Relaxed structures from a DFT study of one NH3 molecule in amorphous TiSi2O6

They can include metastable forms, forms that only their symmetry keeps from distorting, and reference structures, such as a clean host or a free molecule. Many lattices were held, and may come from another functional. Learned potentials proposed many of the starting structures, and made any amorphous part.

A cell of the film with one added NH3 (3 H, 1 N, 72 O, 24 Si and 12 Ti atoms), relaxed in r2SCAN+rVV10:
112
Lattice="11.8276 0.0643 -0.23 0.0642 11.7037 0.0183 -0.2289 0.0183 12.0015" pbc="T T T"
Ti 2.136 4.855 0.016
Ti 5.281 7.663 0.138
O 10.545 4.489 0.186
Si 2.941 9.596 0.236
O 6.524 0.354 0.325
O 2.587 11.166 0.373
Ti 5.283 4.035 0.529
O 6.927 8.099 0.607
O 9.095 0.541 0.868
O 6.345 5.343 1.246
O 4.091 6.843 1.341
Si 7.624 0.112 1.501
O 2.315 1.837 1.472
Si 1.993 0.267 1.655
O 2.636 8.931 1.718
O 0.378 0.094 1.777
Ti 10.678 1.079 1.836
O 2.184 4.439 1.784
O 4.535 3.178 1.925
Ti 10.304 4.461 1.989
O 7.74 10.296 1.972
O 10.869 2.799 2.319
Si 2.944 3.091 2.281
O 8.558 4.553 2.438
Si 3.751 7.987 2.441
Ti 7.005 8.666 2.378
Si 7.237 5.488 2.617
O 5.204 8.76 2.652
O 7.281 1.085 2.759
O 7.686 7.01 2.867
O 11.302 5.626 2.977
O 2.833 11.434 2.983
O 10.097 0.431 3.445
O 2.781 2.893 3.863
O 6.349 5.024 3.9
O 3.304 7.513 3.921
O 5.157 0.123 3.971
H 8.978 9.042 4.022
Si 6.465 1.06 4.152
N 7.99 9.131 4.274
Si 3.707 11.353 4.331
O 0.637 1.438 4.484
O 10.825 8.184 4.478
O 6.157 2.552 4.644
Ti 11.074 6.355 4.611
H 7.879 10.073 4.655
Ti 11.219 0.342 4.852
O 0.458 10.437 4.88
Si 2.082 1.97 4.976
H 7.856 8.443 5.016
O 3.635 9.889 4.991
Si 6.233 4.066 5.19
O 9.582 5.575 5.235
O 7.352 0.383 5.347
Si 3.753 8.302 5.274
O 3.032 0.717 5.366
Si 11.367 9.396 5.408
O 5.286 7.985 5.72
O 10.177 10.418 5.912
O 4.872 4.321 6.047
O 0.501 6.065 6.135
O 7.484 4.335 6.208
O 1.84 2.843 6.279
O 2.843 7.788 6.502
O 10.881 1.052 6.629
Si 8.984 4.851 6.563
O 6.18 10.21 6.677
Si 6.911 11.629 6.846
O 0.287 8.682 6.911
O 9.908 3.596 6.988
Si 6.073 8.647 6.972
O 7.542 7.949 7.058
Ti 1.303 7.268 7.266
O 5.741 0.943 7.402
Si 4.552 4.457 7.635
Ti 10.039 11.396 7.577
Si 2.208 2.863 7.837
O 9.062 5.955 7.763
O 8.23 11.461 7.758
O 2.968 4.301 8.007
O 4.983 5.911 8.087
Ti 10.834 2.593 8.189
O 3.285 1.704 8.25
Si 8.263 7.226 8.348
O 5.351 8.413 8.41
Si 4.889 1.728 8.526
O 5.346 3.292 8.452
O 0.806 2.705 8.602
O 10.885 10.143 8.557
O 10.2 0.995 9.081
Si 5.537 6.968 9.147
O 1.248 7.206 9.091
O 9.108 8.333 9.135
O 7.12 6.701 9.362
O 10.396 3.552 9.674
Si 10.214 9.314 9.787
O 5.22 1.093 9.975
O 7.827 1.287 10.419
O 11.248 8.331 10.528
O 4.799 6.854 10.55
Si 0.941 7.722 10.606
O 9.629 10.511 10.746
Ti 9.452 0.645 10.789
O 1.863 8.978 11.028
Si 6.345 1.416 11.091
Si 10.993 3.423 11.177
O 0.765 3.632 11.373
O 3.608 4.469 11.513
O 6.134 2.918 11.646
O 1.213 6.495 11.623
O 10.636 1.878 11.681
O 4.269 9.307 11.912

A cell of the film with one added NH3 (3 H, 1 N, 72 O, 24 Si and 12 Ti atoms), relaxed in r2SCAN+rVV10:
112
Lattice="11.8276 0.0643 -0.23 0.0642 11.7037 0.0183 -0.2289 0.0183 12.0015" pbc="T T T"
Ti 5.101 7.808 -0.056
Si 2.799 9.78 -0.002
O 10.41 4.441 0.138
O 2.521 11.37 0.167
O 6.812 8.149 0.438
O 6.634 0.107 0.47
Ti 5.228 3.934 0.669
O 9.222 0.306 0.872
O 3.955 7.018 1.169
O 2.141 2.021 1.448
Si 1.997 0.411 1.524
O 6.183 5.285 1.452
O 2.517 9.131 1.49
Si 7.855 11.661 1.63
O 2.11 4.642 1.717
O 0.428 0.098 1.777
Ti 10.72 1.069 1.825
Ti 10.181 4.452 1.949
O 4.361 3.221 2.075
Ti 6.883 8.641 2.155
O 10.807 2.803 2.305
Si 2.745 3.266 2.3
Si 3.61 8.195 2.251
O 7.846 10.177 2.264
O 5.09 8.92 2.414
O 8.461 4.663 2.507
O 3.011 11.609 2.741
O 7.581 1.06 2.784
Si 7.116 5.526 2.78
O 11.156 5.66 2.841
O 7.456 7.116 2.943
O 10.172 0.43 3.433
O 5.364 0.2 3.722
O 3.132 7.782 3.74
O 2.436 3.184 3.876
Si 6.665 1.066 4.117
O 6.335 5.104 4.149
Si 3.895 11.563 4.079
O 10.514 8.22 4.341
O 6.337 2.578 4.515
Ti 10.793 6.408 4.479
O 0.723 1.337 4.597
O 3.793 10.127 4.761
Ti 11.235 0.267 4.867
O 0.359 10.313 4.876
Si 2.106 2.054 4.98
H 2.502 5.944 5.036
O 3.302 0.978 5.099
Si 3.617 8.577 5.098
O 9.384 5.51 5.174
Si 6.308 3.972 5.306
Si 11.14 9.324 5.339
O 7.369 0.404 5.418
O 5.06 7.946 5.553
O 0.22 6.119 5.921
O 10.059 10.456 5.86
N 2.668 5.808 6.036
O 4.949 3.988 6.217
H 2.416 4.835 6.214
H 3.675 5.908 6.169
O 2.556 8.402 6.28
O 1.973 2.769 6.399
O 7.525 4.163 6.367
O 6.275 10.023 6.49
O 10.871 1.032 6.632
Si 9.017 4.793 6.576
O -0.035 8.503 6.828
Si 6.013 8.474 6.758
Si 6.92 11.453 6.829
O 7.425 7.68 6.869
O 10.054 3.61 6.952
Ti 1.301 7.287 6.998
O 5.676 0.61 7.497
Ti 10.002 11.379 7.541
Si 4.698 4.138 7.827
O 9.083 5.903 7.772
O 8.197 11.326 7.8
Si 2.287 2.631 7.979
Ti 10.866 2.534 8.172
O 3.123 4.01 8.248
O 5.156 5.615 8.174
Si 8.241 7.202 8.215
O 5.251 8.221 8.183
O 3.315 1.425 8.371
O 10.958 10.187 8.477
O 5.465 2.954 8.623
Si 4.922 1.409 8.667
O 0.85 2.504 8.675
O 1.388 7.281 8.835
O 9.067 8.427 8.837
O 10.122 0.985 9.068
Si 5.557 6.886 9.06
O 7.146 6.795 9.348
O 10.412 3.52 9.633
Si 10.217 9.274 9.604
O 5.243 0.804 10.135
O 11.212 8.172 10.23
Si 0.969 7.763 10.335
O 4.739 6.877 10.434
O 7.815 1.21 10.559
O 9.659 10.416 10.647
Ti 9.466 0.556 10.778
O 1.688 9.142 10.824
Si 10.946 3.41 11.158
Si 6.34 1.214 11.26
O 0.708 3.711 11.378
O 1.357 6.568 11.358
O 3.635 4.426 11.576
O 4.12 9.437 11.638
O 10.626 1.848 11.661
O 6.013 2.676 11.874
Ti 1.909 4.942 11.921

A cell of the film with one added NH3 (3 H, 1 N, 72 O, 24 Si and 12 Ti atoms), relaxed in r2SCAN+rVV10:
112
Lattice="11.8276 0.0643 -0.23 0.0642 11.7037 0.0183 -0.2289 0.0183 12.0015" pbc="T T T"
O 10.435 4.51 0.098
Ti 2.126 4.853 0.079
Ti 5.323 7.577 0.222
Si 2.936 9.546 0.277
O 2.666 11.13 0.389
O 6.572 0.389 0.462
O 7.031 8.236 0.492
Ti 5.318 4.183 0.555
O 9.136 0.521 0.939
O 3.9 6.741 1.232
O 6.274 5.655 1.265
O 2.597 1.817 1.378
Si 7.686 0.165 1.644
Si 2.107 0.297 1.638
O 0.49 0.271 1.779
Ti 10.743 1.201 1.825
O 2.657 8.925 1.783
O 2.193 4.367 1.854
Ti 10.172 4.558 1.905
O 4.643 3.359 1.999
Ti 7.071 8.681 2.195
O 10.875 2.926 2.294
Si 3.068 3.06 2.288
O 7.746 10.37 2.266
O 8.407 4.622 2.361
Si 3.726 7.865 2.389
O 5.253 8.515 2.425
Si 7.196 5.645 2.653
O 11.053 5.851 2.731
O 7.336 1.184 2.858
O 7.73 7.159 2.953
O 2.904 11.452 2.985
O 10.115 0.554 3.426
H 1.415 4.882 3.503
O 2.864 2.74 3.847
O 6.291 5.156 3.91
O 3.394 7.402 3.899
O 5.205 0.155 4.023
Si 6.488 1.138 4.234
Si 3.77 11.304 4.334
N 1.337 5.319 4.425
O 0.651 1.44 4.542
H 2.073 6.033 4.456
O 10.947 8.082 4.532
Ti 11.244 6.271 4.567
O 6.118 2.645 4.653
O 0.386 10.439 4.732
Ti 11.189 0.331 4.837
O 3.71 9.796 4.888
Si 2.133 1.862 4.992
O 9.8 5.309 5.091
Si 6.239 4.162 5.191
H 1.568 4.64 5.155
Si 3.8 8.222 5.27
O 3.036 0.588 5.414
Si 11.395 9.389 5.364
O 7.352 0.525 5.466
O 5.331 7.926 5.72
O 10.184 10.386 5.887
O 4.899 4.415 6.087
O 7.54 4.425 6.135
O 1.985 2.814 6.261
O 2.837 7.669 6.423
Si 9.093 4.806 6.462
O 0.267 6.221 6.519
O 6.205 10.189 6.605
O 10.884 0.989 6.66
Si 6.177 8.621 6.917
O 0.438 8.899 6.885
Si 6.928 11.597 6.896
O 9.865 3.491 6.998
O 7.653 7.956 6.96
Ti 1.271 7.396 7.363
O 5.763 0.837 7.582
O 9.233 5.986 7.582
Ti 10.049 11.307 7.578
Si 4.544 4.454 7.675
O 8.248 11.354 7.794
Si 2.24 2.802 7.855
O 2.967 4.248 8.042
Ti 10.827 2.513 8.175
O 4.872 5.91 8.197
Si 8.361 7.181 8.216
O 3.313 1.661 8.319
O 5.365 3.275 8.446
O 5.513 8.374 8.396
O 0.811 2.621 8.548
Si 4.912 1.715 8.628
O 10.878 10.084 8.608
O 10.173 0.942 9.109
Si 5.664 6.924 9.13
O 9.095 8.278 9.128
O 7.225 6.516 9.163
O 1.208 7.278 9.188
O 10.433 3.515 9.644
Si 10.158 9.276 9.826
O 5.207 1.194 10.134
O 7.816 1.327 10.508
O 5.079 6.814 10.619
O 11.155 8.302 10.633
Si 0.852 7.713 10.701
Ti 9.431 0.625 10.808
O 9.553 10.484 10.761
O 1.753 8.973 11.143
Si 6.361 1.474 11.232
Si 10.958 3.434 11.168
O 0.738 3.647 11.447
O 3.605 4.449 11.554
O 10.608 1.89 11.698
O 1.14 6.46 11.691
O 6.182 2.991 11.794
O 4.228 9.154 11.877

A cell of the film (72 O, 24 Si and 12 Ti atoms), relaxed in r2SCAN+rVV10:
108
Lattice="11.8276 0.0643 -0.23 0.0642 11.7037 0.0183 -0.2289 0.0183 12.0015" pbc="T T T"
Ti 2.191 4.877 0.001
Si 2.806 9.721 0.136
O 10.562 4.485 0.218
O 2.48 11.289 0.314
O 6.607 0.174 0.385
O 6.829 8.166 0.392
Ti 5.31 3.972 0.635
O 9.158 0.419 0.923
O 4.042 6.967 1.145
O 6.306 5.317 1.373
O 2.236 1.922 1.52
O 2.555 9.017 1.606
Si 7.765 11.728 1.608
Si 1.977 0.337 1.667
O 2.204 4.531 1.787
O 0.384 0.105 1.878
Ti 10.686 1.101 1.891
O 4.487 3.18 2.024
Ti 10.307 4.502 2.022
Ti 6.916 8.657 2.113
O 7.808 10.233 2.21
Si 2.886 3.162 2.339
Si 3.697 8.082 2.291
O 10.82 2.831 2.37
O 8.581 4.732 2.514
O 5.137 8.879 2.454
Si 7.207 5.568 2.716
O 7.349 1.072 2.771
O 7.549 7.154 2.894
O 2.94 11.482 2.903
O 11.326 5.631 3.013
O 10.061 0.492 3.492
O 3.302 7.559 3.763
O 2.665 2.989 3.916
O 5.241 0.114 3.988
O 6.381 5.118 4.036
Si 6.532 1.077 4.167
Si 3.771 11.376 4.282
O 0.63 1.413 4.533
O 6.183 2.594 4.541
O 10.734 8.133 4.502
Ti 11.033 6.332 4.654
O 0.364 10.41 4.783
Ti 11.187 0.326 4.878
O 3.647 9.901 4.911
Si 2.068 1.97 5.009
Si 3.779 8.304 5.139
Si 6.249 4.043 5.232
O 3.08 0.741 5.302
O 9.58 5.498 5.304
O 7.414 0.52 5.412
Si 11.301 9.377 5.356
O 5.333 7.974 5.495
O 10.153 10.41 5.924
O 4.868 4.189 6.081
O 0.499 6.081 6.148
O 7.487 4.243 6.278
O 1.851 2.752 6.371
O 2.889 7.756 6.365
O 6.324 10.157 6.479
Si 8.981 4.783 6.635
O 10.897 1.013 6.685
Si 6.149 8.597 6.75
O 0.33 8.723 6.827
Si 6.963 11.586 6.83
O 7.57 7.842 6.952
O 9.925 3.544 7.064
Ti 1.344 7.316 7.192
O 5.732 0.782 7.476
Ti 10.051 11.345 7.602
Si 4.572 4.341 7.672
O 9.017 5.883 7.843
O 8.246 11.412 7.796
Si 2.235 2.753 7.925
O 4.998 5.821 8.038
O 3.004 4.186 8.096
O 5.318 8.392 8.143
Ti 10.859 2.53 8.247
O 3.315 1.593 8.334
Si 8.221 7.204 8.315
O 5.384 3.183 8.486
Si 4.925 1.617 8.595
O 10.905 10.083 8.566
O 0.834 2.603 8.693
Si 5.467 7.01 8.985
O 1.297 7.26 9.02
O 10.221 0.935 9.141
O 9.047 8.339 9.086
O 7.031 6.779 9.334
O 10.425 3.5 9.727
Si 10.192 9.251 9.77
O 5.267 1.019 10.062
O 4.612 7.022 10.336
O 7.866 1.234 10.513
Si 0.926 7.725 10.532
O 11.188 8.189 10.463
Ti 9.496 0.583 10.84
O 9.654 10.442 10.765
O 1.706 9.081 10.962
Si 6.384 1.306 11.195
Si 11.02 3.404 11.23
O 0.792 3.648 11.42
O 1.306 6.517 11.538
O 3.688 4.457 11.569
O 4.133 9.462 11.743
O 10.656 1.86 11.752
O 6.148 2.775 11.829
Ti 4.89 7.838 11.906

A cell of the film with one added NH3 (3 H, 1 N, 72 O, 24 Si and 12 Ti atoms), relaxed in r2SCAN+rVV10:
112
Lattice="11.4199 -0.3749 0.1033 -0.3568 11.3142 0.1828 0.1033 0.1897 11.7594" pbc="T T T"
O 1.423 9.653 0.273
O 0.366 4.21 0.395
O 2.991 7.475 0.454
O 7.329 3.605 0.684
O 10.271 7.217 0.723
O 4.386 0.819 0.772
O 9.441 9.674 0.777
O 6.268 10.887 0.83
Si 2.787 9.023 0.859
O 9.144 1.116 0.977
Si 3.647 2.195 1.048
O 5.167 6.013 1.701
O 4.658 3.285 1.765
O 7.857 6.876 1.767
Si 0.68 4.701 1.901
O 2.405 1.837 2.021
O 2.253 5.173 2.004
Ti 9.191 10.897 2.035
Ti 6.897 2.986 2.298
Ti 9.683 6.683 2.385
O 10.972 5.355 2.509
O 2.771 9.179 2.463
Si 6.276 11.062 2.463
O 6.407 1.291 2.683
Ti 3.86 4.744 2.772
O 10.962 -0.09 2.944
O 0.592 3.414 2.932
Ti 6.742 6.32 3.014
O 7.718 10.537 2.994
O 5.099 10.184 3.078
O 8.554 2.912 3.179
Si 1.899 2.546 3.386
O 6.565 4.383 3.502
O 10.217 7.992 3.534
Si 3.641 9.831 3.663
O 3.084 3.502 3.916
O 8.541 5.871 3.884
O 6.382 7.716 4.119
O 4.462 5.723 4.189
O 2.855 11.089 4.268
H 10.974 3.57 4.378
Ti 8.361 4.133 4.447
Ti 0.072 0.286 4.519
O 1.468 1.53 4.588
O 3.98 8.73 4.815
N 10.457 4.156 5.045
H 10.859 5.093 4.956
Si 10.642 8.115 5.094
O -0.011 9.906 5.213
Si 5.439 8.203 5.348
O 0.302 7.331 5.392
O 10.213 0.514 5.733
Ti 3.232 0.631 5.763
Si 4.159 5.738 5.788
O 2.571 6.011 5.904
H 10.682 3.843 5.989
O 4.946 0.195 6.079
O 7.98 3.574 6.145
O 9.322 8.069 6.062
O 6.17 9.373 6.217
O 5.077 6.96 6.337
Si 1.407 6.916 6.526
O 3.089 2.266 6.612
O 4.601 4.416 6.582
O 2.083 10.813 7.093
Si 5.381 10.425 7.186
Si 10.006 0.422 7.344
O 2.035 8.193 7.258
Si 4.103 3.16 7.476
Si 8.601 3.269 7.598
O 0.637 5.942 7.555
O 9.011 1.676 7.716
Ti 8.957 8.381 7.815
O 5.347 2.219 7.918
O 9.799 4.327 7.917
Si 2.609 9.529 7.949
O 4.231 9.588 8.001
O 9.22 10.225 7.963
O 11.424 0.813 8.067
O 6.435 11.214 8.134
Si 10.697 5.56 8.516
O 10.032 7.035 8.459
O 7.385 7.763 8.513
O 7.499 3.367 8.755
O 3.449 3.729 8.862
Ti 6.512 1.388 8.986
Si 0.202 1.464 9.548
O 2.037 9.557 9.454
O 0.541 3.016 9.894
O 11.095 5.196 10.042
O 5.39 0.514 10.116
Si 7.337 7.309 10.099
O 1.299 0.459 10.157
O 10.178 0.761 10.342
O 7.616 5.705 10.289
Si 4.016 3.93 10.357
O 5.592 3.52 10.453
O 10.971 9.104 10.47
Si 1.012 10.159 10.534
O 7.679 1.733 10.575
Ti 7.342 3.936 10.608
O 8.533 8.221 10.71
Si 11.192 3.806 10.837
O 3.951 5.474 10.824
O 5.924 7.615 10.839
O 9.633 3.27 10.984
Si 9.158 1.687 11.178
O 3.2 3.014 11.417
Si 9.852 8.61 11.549
Ti 4.626 6.796 11.828
Si 4.96 11.285 11.803
O 4.157 9.899 11.882

A cell of the film with one added NH3 (3 H, 1 N, 72 O, 24 Si and 12 Ti atoms), relaxed in r2SCAN+rVV10:
112
Lattice="11.4199 -0.3749 0.1033 -0.3568 11.3142 0.1828 0.1033 0.1897 11.7594" pbc="T T T"
O 1.378 9.571 0.29
O 7.351 3.646 0.413
O 2.982 7.453 0.37
O 0.383 4.151 0.559
O 4.27 0.798 0.783
Si 2.787 8.991 0.804
O 9.347 9.774 0.785
O 6.179 10.909 0.801
O 10.198 7.307 0.87
O 8.868 1.321 0.977
Si 3.456 2.164 0.967
O 4.362 3.37 1.571
O 5.061 6.018 1.681
Ti 9.446 -0.268 1.802
O 7.779 6.769 1.782
O 2.215 1.848 1.964
Ti 7.373 2.869 2.023
Si 0.587 4.696 2.075
Si 6.564 -0.176 2.239
O 2.135 5.257 2.185
O 2.842 9.136 2.403
Ti 9.566 6.642 2.469
O 6.43 1.405 2.555
O 10.811 5.316 2.575
Ti 3.789 4.699 2.719
O 10.819 0.022 2.919
O 6.642 4.212 3.048
Ti 6.631 6.233 3.002
O 7.659 10.633 2.965
O 0.527 3.449 3.128
O 5.067 10.306 3.138
O 8.819 2.959 3.191
Si 1.833 2.531 3.402
O 10.068 7.918 3.647
Si 3.618 9.815 3.644
O 3.107 3.398 3.887
O 8.317 5.765 4.014
O 6.325 7.714 4.052
O 4.671 5.521 4.18
O 2.768 11.029 4.243
Ti 8.11 3.998 4.447
Ti 11.405 -0.078 4.598
O 1.435 1.458 4.575
H 5.62 2.878 4.724
O 3.957 8.7 4.776
H 6.752 1.741 5.008
Si 10.645 8.095 5.144
O -0.025 9.918 5.1
N 6.51 2.716 5.2
Si 5.423 8.192 5.307
O 0.34 7.358 5.418
Ti 3.131 0.576 5.729
Si 4.191 5.701 5.727
O 10.24 0.456 5.849
O 2.604 6.01 5.762
O 4.876 0.176 6.026
O 8.848 3.665 6.085
H 6.33 2.779 6.205
O 9.403 8.109 6.207
O 6.111 9.374 6.193
O 5.082 6.935 6.29
Si 1.466 6.889 6.488
O 3.016 2.233 6.55
O 4.557 4.393 6.586
O 2.028 10.767 7.091
O 2.146 8.142 7.233
Si 5.329 10.433 7.153
Si 3.989 3.138 7.438
Si 10.098 0.405 7.467
Si 8.896 3.283 7.641
O 0.753 5.946 7.584
O 9.112 1.66 7.84
O 5.264 2.214 7.85
O 6.759 -0.044 7.866
Ti 9.088 8.38 7.96
Si 2.589 9.502 7.959
O 4.208 9.642 8.046
O 0.081 1.192 8.095
O 9.311 10.227 8.123
O 9.989 4.271 8.297
O 7.505 3.436 8.469
O 7.438 7.865 8.53
O 10.143 7.008 8.598
Si 10.895 5.569 8.665
O 3.321 3.714 8.797
Ti 6.487 1.433 8.909
O 1.94 9.511 9.436
Si 0.267 1.487 9.677
O 0.646 3.025 10.008
O 5.406 0.595 10.104
O -0.018 5.635 10.079
O 7.571 5.747 10.147
Si 7.304 7.354 10.088
O 5.539 3.512 10.244
O 1.324 0.427 10.264
Si 3.936 3.866 10.28
O 7.752 1.857 10.381
Ti 7.277 3.984 10.361
O 10.248 0.829 10.523
O 10.899 9.114 10.537
Si 0.966 10.12 10.565
O 3.872 5.382 10.821
O 5.867 7.595 10.799
O 8.478 8.216 10.802
Si 11.321 3.841 10.939
O 9.739 3.369 10.988
Si 9.16 1.841 11.149
O 3.125 2.856 11.247
Si 9.785 8.651 11.638
Ti 4.583 6.729 11.777
O 4.09 9.924 11.768
Si 4.874 11.321 11.768

A cell of the film with one added NH3 (3 H, 1 N, 72 O, 24 Si and 12 Ti atoms), relaxed in r2SCAN+rVV10:
112
Lattice="11.4199 -0.3749 0.1033 -0.3568 11.3142 0.1828 0.1033 0.1897 11.7594" pbc="T T T"
H 0.132 6.607 0.178
O 0.283 3.868 0.494
O 7.339 3.589 0.619
N 0.987 6.273 0.635
O 6.211 10.844 0.562
O 4.327 0.767 0.744
O 10.07 7.175 0.735
O 9.664 9.736 0.718
O 3.367 7.596 0.763
Si 2.865 9.129 0.76
O 9.08 1.107 0.917
Si 3.614 2.167 1.013
H 1.346 7.055 1.174
O 4.711 3.167 1.737
O 5.255 5.801 1.699
Si 0.671 4.786 1.825
O 7.718 6.813 1.836
O 2.33 1.926 1.957
Ti 9.251 10.922 1.967
O 2.384 4.991 2.092
Ti 6.815 2.914 2.166
Si 6.314 10.956 2.194
O 2.687 9.556 2.304
Ti 9.547 6.579 2.441
O 6.508 1.18 2.465
O 10.769 5.253 2.514
O 7.729 10.371 2.722
Ti 3.939 4.593 2.848
O 5.142 10.092 2.832
O 10.902 -0.024 2.99
O 0.618 3.584 3.031
O 8.481 2.938 3.1
Ti 6.619 6.289 3.097
Si 1.851 2.609 3.369
Si 3.679 10.023 3.507
O 6.394 4.213 3.56
O 10.12 7.894 3.551
O 3.471 0.068 3.931
O 3.187 3.34 3.968
O 8.389 5.773 3.962
O 6.322 7.772 4.094
O 4.512 5.78 4.159
Ti 8.075 4.042 4.389
Ti 0.064 0.269 4.545
O 1.452 1.517 4.54
O 3.918 8.887 4.657
Si 10.614 8.057 5.086
O -0.008 9.847 5.103
Si 5.342 8.333 5.263
O 0.227 7.253 5.404
Ti 3.267 0.815 5.651
Si 4.132 5.833 5.74
O 10.211 0.418 5.799
O 2.53 5.994 5.798
O 4.964 0.377 6.07
O 8.348 3.5 6.105
O 9.332 8.061 6.106
O 6.093 9.496 6.117
O 4.938 7.13 6.284
Si 1.407 6.922 6.468
O 3.109 2.375 6.63
O 4.634 4.548 6.561
O 2.072 10.897 6.854
O 2.085 8.27 7.011
Si 5.346 10.539 7.121
Si 10.033 0.333 7.408
Si 4.134 3.289 7.454
Si 8.819 3.235 7.616
O 0.803 6.056 7.686
Si 2.561 9.617 7.74
O 9.075 1.614 7.811
O 5.432 2.398 7.847
O 6.784 -0.056 7.913
Ti 9.019 8.309 7.865
O 4.173 9.718 7.914
O 0.055 1.035 8.012
O 10.038 4.235 7.977
O 9.218 10.152 8.037
O 10.055 6.932 8.529
O 7.416 7.721 8.509
Si 10.844 5.514 8.592
O 7.626 3.442 8.684
O 3.477 3.851 8.838
Ti 6.562 1.481 8.872
O 1.887 9.587 9.203
Si 0.188 1.346 9.595
O 0.564 2.888 9.908
O 5.308 0.779 9.997
O 11.25 5.103 10.124
Si 7.383 7.302 10.098
O 1.213 0.315 10.29
O 10.115 0.707 10.313
Si 4.002 4.054 10.346
O 7.857 5.753 10.317
O 5.629 3.916 10.396
O 10.919 8.922 10.388
Si 0.951 10.005 10.428
O 7.63 1.785 10.512
Ti 7.42 4.011 10.539
O 5.929 7.451 10.799
O 8.423 8.359 10.754
O 9.625 3.236 10.894
Si 11.224 3.668 10.873
O 3.683 5.543 10.917
Si 9.107 1.674 11.116
O 3.296 2.995 11.344
Si 5.244 0.067 11.427
Si 9.805 8.607 11.542
O 4.017 10.034 11.53
H 1.807 6.24 11.7
O 1.515 9.462 11.841
Ti 4.719 6.68 11.898

A cell of the film with one added NH3 (3 H, 1 N, 72 O, 24 Si and 12 Ti atoms), relaxed in r2SCAN+rVV10:
112
Lattice="11.4199 -0.3749 0.1033 -0.3568 11.3142 0.1828 0.1033 0.1897 11.7594" pbc="T T T"
O 1.439 9.65 0.326
O 2.995 7.452 0.371
O 7.205 3.671 0.621
O -0.103 4.125 0.657
O 4.274 0.838 0.788
O 10.312 7.223 0.807
O 9.442 9.672 0.843
O 6.213 10.964 0.801
Si 2.804 8.991 0.865
O 9.14 1.141 0.976
Si 3.579 2.25 1.029
O 5.122 6.095 1.748
O 4.587 3.347 1.756
O 7.835 6.983 1.811
O 2.293 1.994 1.976
O 2.074 5.098 1.985
Si 0.465 4.638 2.077
Ti 9.194 10.945 2.055
Ti 6.68 3.064 2.194
Si 6.252 11.115 2.431
Ti 9.67 6.718 2.468
O 2.828 9.091 2.476
O 6.345 1.352 2.619
O 10.889 5.394 2.73
Ti 3.714 4.819 2.792
O 10.966 -0.094 2.975
Ti 6.676 6.437 2.996
O 7.691 10.615 2.983
O 8.362 3.074 3.084
O 5.106 10.206 3.058
O 0.473 3.422 3.165
Si 1.838 2.59 3.429
O 6.327 4.462 3.518
O 10.236 7.977 3.622
Si 3.654 9.845 3.657
O 3.057 3.538 3.924
O 8.434 5.877 3.92
O 4.179 5.887 4.183
O 6.339 7.773 4.16
O 2.868 11.12 4.214
Ti 7.989 4.19 4.376
Ti 0.144 0.25 4.532
O 1.533 1.506 4.603
O 3.981 8.814 4.87
Si 10.634 8.118 5.19
O 0.067 9.871 5.231
Si 5.42 8.265 5.41
O 0.195 7.314 5.638
Ti 3.262 0.673 5.729
O 10.339 0.472 5.783
Si 4.059 5.814 5.808
O 9.241 8.221 6.04
O 4.978 0.228 6.052
O 8.111 3.517 6.055
O 2.493 6.008 6.129
O 6.182 9.404 6.294
O 5.028 6.999 6.353
O 4.617 4.457 6.464
O 3.127 2.304 6.592
Si 1.359 6.974 6.726
O 2.105 10.888 7.078
Si 5.402 10.508 7.227
O 2.071 8.285 7.312
Si 10.137 0.464 7.395
Si 4.164 3.217 7.404
Si 8.742 3.312 7.52
O 9.211 1.764 7.708
O 9.857 4.481 7.704
O 5.428 2.308 7.818
Ti 8.869 8.511 7.791
O 0.684 6.137 7.941
O 6.79 0.002 7.996
Si 2.621 9.636 7.983
O 9.249 10.305 8.032
O 0.128 1.173 8.054
O 4.241 9.694 8.051
O 9.946 7.173 8.383
Si 10.561 5.683 8.543
O 7.324 7.888 8.572
O 7.646 3.432 8.695
O 3.566 3.819 8.819
Ti 6.458 1.489 9.051
O 2.036 9.695 9.484
Si 0.221 1.53 9.635
H 1.796 5.363 9.694
O 0.457 3.1 9.958
O 5.284 0.571 10.114
O 10.541 5.291 10.101
Si 7.356 7.383 10.129
O 1.309 0.548 10.321
O 5.746 3.32 10.306
Si 4.24 3.887 10.291
O 7.55 5.756 10.264
O 10.195 0.751 10.371
O 7.699 1.681 10.534
Ti 7.53 3.971 10.534
O 11.005 9.132 10.546
Si 1.022 10.24 10.607
N 1.451 5.338 10.658
O 4.293 5.428 10.813
O 8.596 8.194 10.765
O 9.55 3.285 10.936
Si 11.199 3.997 10.895
O 5.987 7.741 10.932
H 1.353 6.308 10.971
Si 9.167 1.696 11.167
O 3.281 3.088 11.348
H 2.16 4.914 11.253
Si 5.244 0.018 11.617
Si 9.891 8.616 11.62
Ti 4.71 6.84 11.831
O 4.154 9.906 11.898
